Computed values

At the PBE level, TiN on 1.8 nm HfO2 and 0.7 nm SiO2, cap plane with 2 Sc, oxygen plane with 3 vacant, contact plane with 4 vacant shows a gate voltage at threshold of 0.606 V, a common logarithm of the gate leakage current per unit area of -5.65 A/cm², an effective workfunction of 4.81 eV and a separation work of 7.35 J m-2. According to PBE, the HKMG stack (TiC gate, 1.2 nm HfO2 HK, 0.4 nm SiO2 IL, contact plane containing 4 Ta, O plane containing 3 C) has a gate voltage at threshold of 0.227 V, a channel sheet charge density of 11.3 10¹²/cm², an effective workfunction of 4.41 eV and a separation work of 8.01 J m-2. At the r2SCAN level, the HfN-gated stack (high-k: 2.2 nm HfO2, IL: 0.7 nm SiO2) with 3 N in the O plane shows a gate voltage at threshold of -0.743 V, a common logarithm of the gate leakage current per unit area of -0.584 A/cm² and an effective workfunction of 3.47 eV. According to LDA, the WC/2.8 nm HfO2/0.4 nm SiO2 gate stack has a gate voltage at threshold of -0.00107 V, a common logarithm of the gate leakage current per unit area of -5.20 A/cm², an effective workfunction of 4.20 eV and a separation work of 2.50 J m-2.